Measurements on undoped BaTiO3 (tetragonal, P4mm) find a band gap of 3.2 eV. Calculations on a Cs-on-Ba substitution (CsBa) in BaTiO3 (space group P2_1/m) (1 out of 6) with DD-r2SCANH (remark: doubtful) yield a calculated largest spacing between adjacent energy levels near the Fermi level of 4.330 eV.
Calculations on a Sb-on-Te substitution (SbTe) in 1T-HfTe2 (space group P-3m1) (1 out of 18) with optB88-vdW (remark: doubtful: it includes the strain energy of another functional's geometry) yield a ΔE_sub of 1.3 eV.
Calculations on the WFe2Ni (100) surface (space group I-4m2) (7.2 Å thick film) with r2SCAN yield a work function φ of 4.6 eV.
With HSE06, we obtain for Ag substituting for Hg in HgZn3Se4 (space group P3m1) (1 in 4) (remark: doubtful: it includes the strain energy of another functional's geometry) a ΔE_sub of 0.8 eV.
Calculations on a (11-20) film of RhCo3Pt (about 8 Å thick, with Cu for the outermost Rh) with HSE06 yield a mean density of states in a window of roughly ±0.2 eV centred on EF of 0.312 states/eV per atom, a spin polarisation of the electronic states near the Fermi level of -16.76 % and a maximum local spin moment of 2.323 μ_B.
Calculations on Sn substituting for Bi (site 2 of 3) in Bi2Te (space group P-3m1) (1 in 24) with rVV10 (remark: doubtful) yield a ΔE_sub of -0.3 eV.
Calculations on the (100) surface of InGa4As4Sb (space group Imm2) (6.2 Å film) with HSE06 yield an E_surf of 0.6 J m⁻².
With PBEsol, we obtain for the orthorhombic CdSnO3 (001) surface (11.0 Å thick film) an ionization potential (IP) of 6.7 eV.
Calculations on SrCu3O4 (space group P4/mmm) with HSE12s yield a maximum local spin moment of 0.817 μ_B.
Calculations on the (11-20) surface of SrMgGa4 (space group P-6m2) (11.0 Å film) with HSE06 (remark: doubtful: it includes the strain energy of another functional's geometry) yield an E_surf of 0.7 J m⁻².
With B1WC, we obtain for ordered Sn0.5Ge0.5Se0.125Te0.875 (space group P1) a calculated largest spacing between adjacent energy levels near the Fermi level of 0.857 eV and a calculated energy separation between the highest filled and lowest empty states of 0.857 eV.
Calculations on a Re-on-W substitution (ReW) in WTi3C4 (space group I4/mmm) (1 out of 4) with PBEsol yield a mean density of states in a window of roughly ±0.4 eV centred on EF of 0.287 states/eV per atom.